Calculated properties

Crystal & Symmetry & System & Functional & Density of states within about 0.2 eV of the Fermi level [states/eV per atom] \\
\hline
MoAl & - & (100) film, about 8 Å thick, with platinum in place of the outermost aluminum & DFT (LDA) & 0.556 \\
Rh$_3$NiB$_2$ (100) & C2/m & 16.4 Å thick film & DFT-HSE06 & 0.502 \\